Computed values

Compound  System  Functional  Remark  ¹⁷O quadrupolar coupling constant C_Q [MHz]
amorphous InGaZnO4 (a-InGaZnO4)  O atom (bonded to 3 In; 3.25 Å from the defect) at an O vacancy (charge 0; the missing O was bonded to 3 In and 1 Ga; nearest metals Ga at 1.8 Å, In at 2.0 Å, In at 2.3 Å, In at 2.6 Å and Ga at 3.6 Å)  LAK on r2SCAN geometries  such values missed their lab check; a learned potential made the glass; it may ionize in a larger cell  4.06
amorphous oxide with a metal composition of In:Ga:Zn = 2:3:1  O atom (bonded to 3 Ga; 2.77 Å from the defect) at an O vacancy (charge 0; the missing O was bonded to 1 In and 2 Ga; nearest metals Ga at 1.5 Å, Ga at 1.5 Å, In at 2.3 Å, Ga at 2.7 Å and Ga at 3.5 Å)  HSE06 on r2SCAN geometries  such values missed their lab check; a learned potential made the glass  5.47